Relaxed structures from a DFT study of interstitial H near the interface of amorphous HfO2 on monolayer WSe2

They can include metastable forms and reference structures, such as a clean host or a free molecule. Learned potentials proposed many of the starting structures, and made any amorphous part.

A periodic cell (H17Hf100O208Se64W32, charge +1), relaxed in HSE06+D3(BJ):
421
Lattice="13.1978 11.4296 0 -13.1978 11.4296 0 0 0 20.1295" pbc="T T T"
Se -4.545 6.418 1.541
Se -6.225 14.962 1.547
Se 6.979 14.959 1.537
Se -4.56 17.845 1.539
Se -2.87 3.529 1.557
Se 0.388 3.536 1.597
Se 3.65 3.511 1.621
Se -1.235 6.391 1.584
Se 2.018 6.403 1.617
Se 5.281 6.395 1.579
Se -9.55 9.297 1.608
Se -6.185 9.281 1.566
Se -2.881 9.266 1.576
Se 0.391 9.252 1.606
Se 3.64 9.289 1.626
Se 6.993 9.279 1.573
Se 10.304 9.268 1.57
Se -11.185 12.109 1.619
Se -7.879 12.137 1.604
Se -4.537 12.11 1.554
Se -1.244 12.108 1.592
Se 2.017 12.095 1.624
Se 5.311 12.13 1.608
Se 8.659 12.11 1.55
Se 11.953 12.118 1.593
Se 3.652 14.936 1.603
Se -2.879 14.954 1.553
Se 0.385 14.955 1.577
Se -1.25 17.822 1.559
Se 2.017 17.828 1.584
Se 5.292 17.824 1.556
Se 0.38 20.691 1.583
W -1.263 2.586 3.249
W -6.209 5.448 3.167
W -2.903 5.44 3.2
W 3.656 5.43 3.245
W -7.863 8.321 3.187
W -4.547 8.316 3.206
W -1.261 8.292 3.242
W 5.322 8.326 3.208
W 8.644 8.315 3.203
W -6.193 11.18 3.216
W -2.904 11.165 3.233
W 7.005 11.183 3.216
W 10.293 11.166 3.228
W -7.861 14.039 3.244
W -4.549 14.022 3.191
W -1.264 14.013 3.238
W 5.337 14.042 3.233
W 8.652 14.022 3.187
W -6.213 16.878 3.18
W -2.907 16.87 3.19
W 0.368 16.866 3.225
W 3.658 16.862 3.218
W -1.265 19.721 3.224
W 2.018 19.732 3.237
W 2.012 2.574 3.274
W 0.372 5.436 3.257
W 2.028 8.307 3.274
W -12.82 11.15 3.266
W 0.378 11.15 3.275
W -9.523 11.181 3.265
W 3.675 11.169 3.281
W 2.013 14.003 3.261
Se -4.567 6.392 4.826
Se 5.34 6.407 4.821
Se -6.172 14.995 4.84
Se 7.026 14.996 4.828
Se -4.563 17.824 4.827
Se 5.339 17.833 4.802
Se 0.363 3.542 4.919
Se 3.669 3.534 4.902
Se -2.93 3.552 4.868
Se -1.288 6.387 4.898
Se 2.013 6.388 4.901
Se -9.502 9.245 4.864
Se 0.37 9.241 4.923
Se -6.207 9.26 4.851
Se -2.915 9.256 4.886
Se 3.701 9.251 4.915
Se 6.991 9.265 4.855
Se 10.282 9.252 4.876
Se -11.176 12.101 4.931
Se -7.827 12.138 4.898
Se -4.552 12.135 4.871
Se -1.276 12.119 4.908
Se 2.023 12.109 4.932
Se 5.374 12.147 4.898
Se 8.647 12.136 4.868
Se 11.922 12.112 4.907
Se -2.925 14.983 4.862
Se 0.364 14.98 4.898
Se 3.667 14.972 4.885
Se -1.284 17.816 4.877
Se 2.009 17.817 4.868
Se 0.369 20.663 4.901
H -7.361 6.629 7.035
H 2.845 5.713 7.131
H 5.809 6.645 7.052
H -10.331 9.444 7.083
H 2.857 17.111 7.111
O 5.453 14.833 7.246
H -4.704 7.025 7.307
O -7.759 14.826 7.285
H -4.72 18.445 7.335
H 0.377 11.766 7.529
H -12.842 11.707 7.599
O 3.526 6.059 7.717
O 0.144 10.842 7.702
O 0.956 13.505 7.75
O 3.545 17.49 7.668
O 0.94 2.033 7.797
O -2.233 2.536 7.801
O -2.208 13.906 7.829
O 0.126 22.209 7.758
O -7.058 6.288 7.885
O 6.126 6.298 7.895
O -4.796 7.706 7.983
O 8.394 7.698 8.01
O -10.367 9.406 8.045
Hf -7.257 13.135 8.132
Hf 5.962 13.128 8.077
O 2.825 9.36 8.192
O -9.182 12.335 8.308
O 4.028 12.37 8.268
O 7.964 12.761 8.434
O -0.087 16.462 8.442
O -0.097 5.009 8.52
O -5.253 12.749 8.467
O 1.056 19.095 8.534
Hf -0.513 3.129 8.623
O 1.042 7.653 8.553
Hf -0.493 14.589 8.595
Hf 4.997 4.693 8.736
Hf 5.012 16.1 8.705
O -1.259 8.622 8.904
O 6.032 11.121 8.932
O -1.281 20.022 8.915
O -2.517 6.381 9.025
O -7.197 11.128 9.036
O -2.523 17.778 9.023
Hf 2.987 7.504 9.118
Hf 0.649 9.633 9.105
Hf -10.807 13.284 9.108
Hf 2.4 13.309 9.065
O 3.179 15.21 9.122
O 3.194 3.744 9.184
Hf 2.987 18.836 9.153
Hf 0.564 21.024 9.207
Hf -3.185 8.245 9.3
O -8.24 8.494 9.294
O 5.004 8.505 9.336
Hf 4.073 10.464 9.276
Hf 9.903 13.449 9.309
Hf -3.205 19.636 9.336
Hf -9.099 10.45 9.374
Hf -3.262 13.43 9.355
Hf -6.356 7.458 9.47
Hf 6.815 7.473 9.487
Hf -0.456 18.083 9.533
Hf -0.465 6.673 9.561
O -4.409 15.154 9.626
O 8.765 15.164 9.598
O -3.325 11.204 9.728
O 9.857 11.222 9.687
O -7.374 14.329 9.723
O 5.829 14.316 9.684
O -5.09 9.183 9.836
O -11.105 11.345 9.822
O 2.113 11.391 9.8
O 8.12 9.176 9.867
Hf -5.376 11.213 9.901
Hf 7.803 11.21 9.876
O -1.428 1.348 10.184
O 0.856 2.914 10.245
O 4.069 6.017 10.221
O 0.842 14.325 10.209
O -6.713 16.916 10.184
O 6.49 16.899 10.181
O 4.085 17.425 10.2
O -1.901 3.641 10.334
O -1.467 12.754 10.3
O -1.869 15.069 10.309
O 2.358 20.409 10.466
Hf -3.283 5.175 10.588
O 1.643 6.233 10.617
O 2.253 9.029 10.619
Hf -3.248 16.588 10.61
O 1.666 17.655 10.578
O -4.415 7.018 10.699
O -4.362 18.45 10.758
O -0.148 10.565 10.912
Hf 2.36 4.366 11.009
Hf -5.881 14.736 11.041
Hf 7.304 14.733 11.024
Hf 2.38 15.747 11.005
O -0.163 22.033 10.965
O -4.814 12.863 11.103
O 8.372 12.866 11.069
O -10.05 13.425 11.147
O 3.191 13.556 11.109
O -0.026 19.493 11.127
O -0.077 8.002 11.194
O -2.714 8.967 11.209
O -2.69 20.424 11.229
O 4.307 10.753 11.337
Hf 11.132 11.158 11.3
O -1.647 6.069 11.392
O -8.901 10.734 11.389
Hf -2.038 11.086 11.362
O -1.581 17.523 11.362
O -6.812 7.835 11.552
O 6.391 7.833 11.586
O -6.112 10.479 11.706
O 7.086 10.485 11.697
Hf -0.572 2.682 11.791
Hf 1.686 10.982 11.821
Hf -0.559 14.043 11.8
Hf 5.229 6.053 11.902
Hf -11.528 11.095 11.868
Hf 5.243 17.477 11.898
O -4.354 4.33 12.106
Hf 1.716 7.734 12.132
Hf -4.733 8.726 12.064
Hf 8.465 8.756 12.09
O -4.332 15.764 12.126
Hf 1.753 19.204 12.104
O -6.908 13.324 12.309
O 6.294 13.319 12.299
O 0.879 4.231 12.396
O 3.775 4.648 12.391
Hf 4.389 12.699 12.41
O 0.879 15.621 12.358
O 3.769 16.108 12.385
O 3.838 19.223 12.447
O 3.817 7.797 12.466
Hf -8.809 12.706 12.476
O -6.84 15.874 12.519
O 6.333 15.851 12.527
Hf -7.889 9.343 12.625
Hf 5.283 9.362 12.604
O 0.761 12.651 12.64
O 11.221 12.735 12.632
Hf -1.467 19.102 12.636
O 0.727 1.265 12.706
Hf -1.494 7.635 12.667
O -1.926 12.645 12.764
O -3.819 10.65 12.887
O 9.382 10.656 12.895
Hf -5.554 11.943 13.137
Hf 7.646 11.941 13.143
O 1.406 20.932 13.109
O 1.357 9.489 13.163
O 2.943 11.592 13.329
O -1.443 15.132 13.297
O -1.394 3.705 13.36
O -10.261 11.61 13.393
O -3.448 8.02 13.495
O 0.481 18.444 13.491
O -3.425 19.516 13.542
O 0.445 7.07 13.593
O -7.592 11.279 13.631
O 5.595 11.28 13.612
O -6.025 8.899 13.69
O 7.153 8.935 13.713
O -1.289 9.508 13.672
O -1.201 20.885 13.748
O -4.638 13.681 13.796
O 8.585 13.665 13.793
Hf 7.86 15.636 13.936
Hf -5.341 15.659 13.941
O -9.508 13.906 14.015
O 3.698 13.889 13.974
O 5.266 17.731 14.049
O -5.196 6.199 14.114
O 5.233 6.299 14.064
Hf 0.004 16.449 14.077
O -1.757 17.646 14.121
O -5.206 17.658 14.126
Hf -2.641 2.39 14.238
Hf 0.047 5.039 14.161
O -1.742 6.181 14.164
Hf -2.666 13.823 14.256
Hf 4.275 4.36 14.448
Hf 1.875 12.963 14.448
Hf 4.308 15.767 14.422
Hf -11.327 12.974 14.51
O 2.685 5.6 14.598
O -8.343 8.976 14.63
O 4.803 8.999 14.628
O 2.742 17.004 14.616
Hf -2.958 10.031 14.79
Hf 10.308 9.966 14.794
O 0.654 14.522 14.8
O 0.69 3.134 14.886
Hf -6.529 7.521 15.094
Hf 6.623 7.542 15.088
Hf 0.338 9.418 15.054
O -5.503 11.343 15.115
O 7.656 11.438 15.136
O 10.485 12.005 15.137
O -6.961 15.301 15.072
O 6.26 15.294 15.092
O -3.576 15.694 15.138
Hf 0.396 20.792 15.136
O -3.597 4.235 15.15
Hf -3.431 6.479 15.168
Hf -3.435 17.919 15.176
Hf 3.488 7.3 15.257
O -2.991 12.079 15.304
Hf 3.551 18.701 15.259
O 1.226 11.246 15.434
O -11.98 11.251 15.472
Hf -7.563 10.725 15.578
Hf 5.606 10.762 15.568
O 2.034 8.584 15.779
O 2.212 20.092 15.753
O -3.024 8.345 15.935
O -1.263 10.325 16.016
O -2.974 19.733 16.008
O -1.712 2.605 16.115
O -1.71 14.017 16.107
O -0.069 16.577 16.086
O -0.052 5.187 16.186
O -1.228 21.618 16.16
O -7.96 7.074 16.413
O 5.176 7.106 16.408
O 2.299 2.072 16.503
O 4.227 3.984 16.547
O -5.218 6.846 16.451
O 7.944 6.919 16.453
O 2.267 13.518 16.461
O 4.234 15.39 16.524
O -6.513 9.349 16.606
O 6.618 9.389 16.632
O -7.115 12.567 16.646
O -0.031 19.302 16.641
O 6.044 12.568 16.697
O -9.164 11.077 16.83
O 3.993 11.098 16.814
Hf 0.221 3.223 16.943
O -0.333 8.021 16.861
Hf -4.883 12.207 16.934
O -5.064 14.287 16.863
O 8.107 14.287 16.918
Hf 0.228 14.649 16.872
O 9.56 10.636 16.985
Hf 8.23 12.204 17.012
O -2.986 5.813 17.094
O 2.933 6.596 17.077
Hf -1.808 12.004 17.145
Hf 11.409 11.997 17.064
Hf -7.001 14.8 17.059
Hf 6.183 14.837 17.097
O -3.059 17.261 17.121
O 3.004 18.014 17.084
O -3.572 10.6 17.157
Hf -3.121 3.706 17.269
Hf -3.096 15.162 17.285
Hf -11.254 11.574 17.431
Hf 1.922 11.593 17.404
O 0.072 1.18 17.596
O 0.074 12.624 17.594
Hf 1.654 8.005 17.84
Hf -2.381 8.902 17.795
Hf -0.765 17.616 17.805
Hf 1.747 19.435 17.816
Hf -0.842 6.114 17.93
O 9.945 13.067 17.937
Hf -2.612 20.415 17.886
O -3.234 13.116 18
O -6.752 16.568 18.012
Hf 3.214 3.104 18.104
Hf 3.193 14.566 18.074
O -1.286 15.58 18.124
O 6.466 16.571 18.065
O -1.313 4.086 18.189
Hf 4.696 6.458 18.22
Hf 4.768 17.91 18.245
Hf -5.007 6.441 18.334
O 1.382 9.957 18.299
O 1.407 15.227 18.332
Hf -5.083 17.835 18.313
O 1.387 21.365 18.288
O 1.418 3.742 18.403
Hf -8.102 11.928 18.433
Hf 5.034 11.952 18.446
O -5.873 11.481 18.535
O -4.318 8.38 18.607
Hf -6.099 9.432 18.559
Hf 6.945 9.407 18.604
O 7.281 11.451 18.601
O 8.782 8.4 18.677
O -1.449 10.541 18.703
O -7.966 14.004 18.657
O 5.201 14.018 18.676
O 11.549 10.628 18.756
O -10.07 12.55 18.806
O 3.082 12.583 18.784
O -1.838 18.936 18.821
O -4.187 4.579 18.945
O 0.786 6.615 18.894
O -1.95 7.399 18.942
O -6.708 7.495 18.922
O 6.404 7.461 18.929
H -0.505 10.418 18.9
O -4.225 15.999 18.942
O 0.813 18.064 18.853
O 3.659 19.517 18.946
O 3.569 8.054 18.95
H -0.736 21.913 19.038
O 3.629 16.406 19.141
O 3.609 4.96 19.157
H -9.036 8.914 19.164
H 4.042 8.887 19.188
O -7.911 10.096 19.183
O 5.171 10.105 19.196
H 2.716 16.734 19.226
H 2.69 5.265 19.263
H -4.734 15.413 19.511
H 8.475 15.441 19.507

A periodic cell (H17Hf100O208Se64W32, net moment 1 μB), relaxed in HSE06+D3(BJ):
421
Lattice="13.1978 11.4296 0 -13.1978 11.4296 0 0 0 20.1295" pbc="T T T"
Se -2.922 3.483 1.55
Se -4.599 6.374 1.54
Se -4.582 12.067 1.548
Se -6.264 14.915 1.536
Se 6.929 14.915 1.543
Se -4.594 17.803 1.547
Se 0.338 3.488 1.574
Se 3.606 3.469 1.595
Se -1.289 6.351 1.562
Se 1.978 6.363 1.598
Se 5.248 6.356 1.564
Se -9.609 9.224 1.594
Se -6.245 9.231 1.566
Se -2.93 9.222 1.571
Se 0.347 9.215 1.597
Se 6.963 9.236 1.575
Se 10.263 9.219 1.575
Se 3.604 9.253 1.616
Se -11.247 12.055 1.59
Se -7.934 12.087 1.584
Se -1.284 12.071 1.596
Se 1.975 12.056 1.629
Se 5.271 12.087 1.613
Se 8.611 12.062 1.553
Se 11.898 12.065 1.582
Se -2.92 14.911 1.562
Se 0.34 14.912 1.598
Se 3.605 14.892 1.617
Se -1.289 17.769 1.582
Se 1.97 17.775 1.606
Se 5.239 17.775 1.571
Se 0.336 20.63 1.59
W -1.309 2.538 3.233
W 1.971 2.528 3.247
W -2.948 5.398 3.191
W 0.326 5.394 3.23
W 3.615 5.382 3.225
W -1.305 8.246 3.231
W -7.92 8.282 3.193
W -4.599 8.274 3.203
W 5.282 8.282 3.2
W 8.603 8.27 3.212
W -9.595 11.109 3.228
W -6.245 11.137 3.207
W -2.945 11.118 3.225
W 6.961 11.136 3.223
W 10.247 11.12 3.231
W -7.91 13.991 3.227
W -4.598 13.975 3.193
W 5.293 13.996 3.243
W 8.606 13.977 3.187
W -6.257 16.834 3.171
W -2.952 16.82 3.205
W 3.611 16.813 3.239
W 6.943 16.833 3.175
W -1.31 19.674 3.236
W 1.987 8.263 3.259
W 0.335 11.106 3.277
W 3.632 11.124 3.282
W -1.314 13.968 3.253
W 1.97 13.956 3.276
W 0.325 16.818 3.251
W 1.978 19.683 3.254
W 0.326 22.533 3.255
Se -4.607 6.351 4.826
Se 5.292 6.357 4.811
Se -6.231 14.937 4.832
Se 6.987 14.95 4.834
Se -4.615 17.774 4.833
Se 5.295 17.794 4.814
Se -2.968 3.507 4.86
Se 0.323 3.499 4.891
Se 3.615 3.487 4.886
Se -1.326 6.34 4.882
Se 1.969 6.339 4.88
Se -9.552 9.209 4.887
Se -6.26 9.218 4.851
Se -2.959 9.209 4.877
Se 0.328 9.189 4.915
Se 3.656 9.199 4.908
Se 6.944 9.217 4.86
Se 10.239 9.211 4.885
Se -11.221 12.056 4.905
Se -7.884 12.092 4.858
Se -4.611 12.087 4.863
Se -1.325 12.066 4.913
Se 1.98 12.057 4.94
Se 5.329 12.098 4.904
Se 8.604 12.094 4.872
Se 11.879 12.072 4.901
Se -2.978 14.934 4.876
Se 0.318 14.927 4.917
Se 3.627 14.921 4.903
Se -1.332 17.772 4.895
Se 1.968 17.774 4.894
Se 0.326 20.626 4.907
H -6.443 12.794 6.145
H 5.803 6.673 7.047
H -7.384 6.695 7.058
H 2.815 5.726 7.18
H 2.826 17.147 7.19
H -4.689 7.044 7.341
O -7.8 14.881 7.264
O 5.455 14.873 7.264
H -4.696 18.459 7.32
H 0.391 0.36 7.536
H 0.391 11.787 7.547
O 3.531 6.112 7.692
O 0.162 10.856 7.694
O 3.546 17.539 7.693
O 0.164 22.29 7.687
O 0.969 2.106 7.761
O -2.194 2.505 7.831
O 0.963 13.516 7.777
O -2.212 13.966 7.812
O -7.057 6.337 7.891
O 6.135 6.326 7.882
O -4.775 7.731 8.01
O 8.419 7.72 7.986
Hf -7.204 13.166 8.057
Hf 5.971 13.173 8.106
O -10.346 9.39 8.188
O 2.83 9.401 8.201
O -9.152 12.402 8.263
O 4.038 12.405 8.286
O -0.09 5.061 8.478
O -5.194 12.803 8.505
O 7.978 12.795 8.456
O -0.088 16.473 8.488
O 1.064 19.111 8.549
Hf -0.484 3.188 8.613
O 1.058 7.683 8.558
Hf -0.495 14.595 8.617
Hf 5.005 4.717 8.728
Hf 5.006 16.156 8.721
O -1.245 8.642 8.929
O -7.146 11.165 8.937
O 6.043 11.157 8.936
O -1.244 20.066 8.902
O -2.499 17.82 9.03
O -2.501 6.398 9.05
Hf 3.011 7.534 9.117
Hf 0.674 9.658 9.107
Hf -10.777 13.336 9.072
Hf 2.411 13.332 9.095
O 3.187 15.24 9.136
Hf 3.012 18.97 9.118
Hf 0.665 21.087 9.1
O 3.176 3.815 9.153
Hf -3.172 8.259 9.34
O -8.171 8.539 9.339
O 5.017 8.542 9.324
Hf -9.101 10.5 9.273
Hf 4.09 10.494 9.288
Hf -3.263 13.463 9.336
Hf -3.172 19.68 9.307
Hf 9.943 13.459 9.355
Hf -6.352 7.497 9.492
Hf 6.84 7.493 9.471
Hf -0.44 6.7 9.574
O -4.404 15.182 9.615
O 8.789 15.179 9.62
Hf -0.442 18.123 9.556
O -3.317 11.225 9.708
O 9.879 11.232 9.723
O -7.339 14.388 9.688
O 5.833 14.359 9.701
O 8.132 9.202 9.839
O -11.075 11.408 9.791
O 2.119 11.409 9.824
O -5.066 9.204 9.87
Hf -5.377 11.24 9.893
Hf 7.823 11.232 9.873
O 0.848 2.918 10.227
O 4.092 6.07 10.211
O -1.4 12.775 10.209
O 0.865 14.37 10.23
O 6.496 16.935 10.181
O -6.694 16.952 10.184
O 4.087 17.481 10.216
O -1.45 1.341 10.297
O -1.879 3.648 10.318
O -1.88 15.074 10.332
Hf -3.255 5.188 10.61
O 1.644 6.231 10.614
O 2.264 9.037 10.63
Hf -3.261 16.616 10.601
O 1.65 17.676 10.612
O 2.264 20.475 10.616
O -4.378 7.042 10.747
O -4.379 18.468 10.718
O -0.137 10.575 10.921
O -0.132 22.014 10.906
Hf 2.367 4.352 11.012
Hf -5.878 14.74 11.027
Hf 7.316 14.756 11.03
Hf 2.381 15.795 11.006
O -4.803 12.874 11.113
O 8.377 12.882 11.091
O -10.003 13.546 11.11
O 3.204 13.573 11.119
O -0.061 8.018 11.212
O -2.69 8.993 11.247
O -0.066 19.455 11.191
O -2.693 20.418 11.211
O -8.893 10.77 11.341
O 4.314 10.769 11.349
Hf -2.021 11.14 11.302
O -1.613 6.071 11.412
Hf 11.171 11.104 11.35
O -1.611 17.506 11.389
O -6.801 7.853 11.589
O 6.406 7.858 11.566
O -6.117 10.499 11.704
O 7.089 10.501 11.684
Hf -0.558 2.628 11.807
Hf -11.494 10.998 11.818
Hf 1.688 10.966 11.85
Hf -0.541 14.085 11.791
Hf 5.25 6.075 11.888
Hf 5.237 17.504 11.899
O -4.342 4.353 12.123
Hf 1.74 7.724 12.14
Hf 8.472 8.75 12.061
Hf -4.732 8.771 12.094
O -4.331 15.775 12.12
Hf 1.724 19.172 12.123
O -6.902 13.33 12.299
O 6.286 13.339 12.297
O 0.878 4.199 12.388
O 3.78 4.691 12.379
Hf -8.806 12.716 12.418
Hf 4.384 12.715 12.423
O 0.897 15.654 12.393
O 3.776 16.12 12.394
O 3.845 7.81 12.467
O -6.85 15.869 12.519
O 6.35 15.884 12.52
O 3.824 19.241 12.466
O 0.765 1.232 12.647
Hf -7.913 9.378 12.604
Hf 5.304 9.37 12.596
Hf -1.48 7.653 12.676
O -1.955 12.709 12.652
O 0.75 12.658 12.662
Hf -1.484 19.076 12.658
O 11.275 12.65 12.764
O -3.826 10.653 12.912
O 9.382 10.665 12.883
Hf -5.548 11.952 13.145
Hf 7.639 11.955 13.12
O 1.386 9.461 13.181
O 1.366 20.931 13.16
O -1.448 3.699 13.315
O -10.249 11.602 13.339
O 2.943 11.599 13.345
O -1.394 15.13 13.339
O -3.436 19.477 13.5
O 0.452 7.021 13.569
O -3.447 8.082 13.562
O -7.602 11.293 13.618
O 5.607 11.295 13.614
O 0.454 18.498 13.582
O -6.052 8.944 13.718
O 7.181 8.933 13.69
O -1.273 20.945 13.671
O -1.224 9.466 13.751
O -4.615 13.677 13.805
O 8.565 13.686 13.786
Hf -5.335 15.652 13.931
Hf 7.855 15.66 13.935
O -9.507 13.908 13.978
O 3.683 13.901 13.988
Hf -0.011 5.017 14.104
O -5.217 6.226 14.137
O 5.277 6.312 14.055
Hf 0.043 16.463 14.138
O -5.187 17.648 14.106
O 5.232 17.736 14.069
O -1.778 6.197 14.163
Hf -2.64 13.815 14.228
O -1.742 17.617 14.15
Hf -2.668 2.389 14.263
Hf 4.31 4.36 14.414
Hf 4.279 15.78 14.43
Hf -11.322 12.972 14.451
Hf 1.864 12.954 14.463
O 2.749 5.605 14.604
O -8.398 9.006 14.63
O 4.859 8.995 14.62
O 2.692 17.018 14.605
O 0.647 3.092 14.824
Hf -2.903 9.967 14.798
Hf 10.253 10.025 14.774
O 0.681 14.546 14.856
Hf 0.35 20.856 15.05
Hf -6.581 7.549 15.088
Hf 6.671 7.541 15.079
Hf 0.389 9.347 15.134
O -5.542 11.436 15.143
O 7.688 11.368 15.109
O -6.939 15.301 15.085
O 6.238 15.288 15.068
O -3.59 15.676 15.149
O -3.59 4.259 15.155
Hf -3.455 6.488 15.196
O -2.751 12.01 15.158
Hf -3.426 17.917 15.161
Hf 3.558 7.3 15.255
O 10.209 12.073 15.307
Hf 3.49 18.72 15.253
O -11.967 11.251 15.439
O 1.215 11.246 15.452
Hf 5.639 10.739 15.558
Hf -7.592 10.764 15.567
O 2.21 8.673 15.781
O 2.041 20.012 15.774
O -3.02 19.779 15.936
O -2.978 8.302 16.02
O -1.259 21.752 16.018
O -1.715 2.585 16.119
O -0.063 5.146 16.114
O -1.712 14.03 16.105
O -1.238 10.192 16.161
O -0.053 16.607 16.165
O -8.025 7.112 16.412
O 5.241 7.107 16.413
O -5.221 18.288 16.441
O 2.27 2.089 16.471
O 4.23 3.972 16.523
O -5.266 6.928 16.462
O 2.287 13.5 16.482
O 4.227 15.406 16.537
O -6.579 9.387 16.627
O 6.692 9.367 16.599
O 6.078 12.57 16.648
O -0.041 7.87 16.666
O -7.156 12.575 16.695
O -9.202 11.099 16.819
O 4.033 11.08 16.815
O -0.322 19.444 16.849
Hf 0.222 3.215 16.891
Hf 8.31 12.201 16.937
O -5.09 14.291 16.914
O 8.13 14.279 16.875
Hf 0.226 14.642 16.914
O -3.645 10.632 17.018
Hf -4.964 12.209 17.008
O -3.088 5.829 17.147
O 3.006 6.589 17.078
Hf -1.794 11.995 17.069
Hf 11.386 11.999 17.147
Hf -7.018 14.834 17.084
Hf 6.191 14.792 17.056
O -2.99 17.251 17.092
O 2.931 18.018 17.074
O 9.623 10.601 17.174
Hf -3.106 3.726 17.294
Hf -3.118 15.14 17.258
Hf -11.273 11.594 17.408
Hf 1.941 11.57 17.406
O 0.072 1.188 17.602
O 0.069 12.606 17.586
Hf -0.762 6.187 17.825
Hf 1.749 8.006 17.822
Hf 1.655 19.432 17.831
Hf -2.387 20.33 17.796
Hf -2.606 8.983 17.89
O -3.252 13.075 17.941
Hf -0.837 17.541 17.912
O 9.962 13.111 18.009
O 6.444 16.562 18.01
Hf 3.195 3.137 18.075
O -1.295 4.15 18.138
Hf 3.205 14.526 18.084
O -6.733 16.57 18.051
Hf 4.766 6.478 18.232
O -1.311 15.516 18.172
Hf 4.695 17.879 18.216
Hf -5.082 6.398 18.316
O 1.388 9.94 18.29
Hf -5.012 17.868 18.32
O 1.384 21.383 18.299
O 1.406 3.782 18.354
Hf 5.085 11.922 18.423
Hf -8.158 11.951 18.447
O 1.412 15.172 18.382
O 7.315 11.479 18.539
O 8.877 8.375 18.61
Hf -6.248 9.401 18.592
Hf 7.093 9.43 18.55
O -5.924 11.45 18.595
O -4.415 8.393 18.686
O 11.755 10.532 18.704
O -7.997 14.02 18.672
O 5.222 13.998 18.654
O -1.841 7.503 18.84
O -1.633 10.623 18.762
O 3.117 12.546 18.79
O -10.112 12.581 18.79
O 0.821 6.628 18.864
O -6.796 7.457 18.93
O 6.486 7.492 18.919
O -4.186 16.01 18.938
O 0.787 18.041 18.886
O -1.94 18.826 18.936
O 3.572 19.48 18.941
H -0.497 21.836 18.888
O -4.239 4.554 18.956
O 3.658 8.077 18.955
H -0.712 10.475 19.019
O 3.627 4.978 19.141
H 2.714 5.306 19.226
H -9.147 8.884 19.169
H 4.164 8.906 19.166
O -8.024 10.097 19.192
O 5.278 10.088 19.176
O 3.605 16.379 19.151
H 2.685 16.683 19.247
H -4.725 15.436 19.489
H 8.436 15.395 19.508
